Calculated properties

| formula | space group | method | remark | electron band mass [m0] |
|---|---|---|---|---|
| VFe4AlSi2 | R-3m | DFT-r2SCAN | doubtful | 2.11 |
| Hg1 Mg1 S2 Se1 Zn1 | #6 | mBJ | - | 0.21 |
| Ge2 I6 V1 | #12 | DFT (LDA) | - | 1.04 |
| Ge3 In2 K2 O12 Si1 | #1 | DFT-HSE06 | - | 0.37 |
| Mg5 S1 Se3 Te2 Zn1 | #1 | OFR2 | - | 0.20 |
| Ag1 Br1 Cs2 | #160 | DFT-r2SCAN | - | 0.40 |
| Cd1 Hg1 S1 Se1 | #156 | DFT-HSE06 | - | 0.07 |
| Ca1 Pb4 S5 | #87 | DFT-PBEsol | - | 0.25 |
| F6 K1 Li1 Pd1 | #149 | mBEEF | doubtful | 8.92 |
| O5 Se1 Sr1 Zn1 | #15 | r²SCAN+D3(BJ)-ATM | - | 0.37 |
| Al2 O6 Sn1 Sr1 | #148 | HLE17 | - | 0.52 |
| Fr1 Lu1 Se2 | #194 | DFT-r2SCAN | - | 0.44 |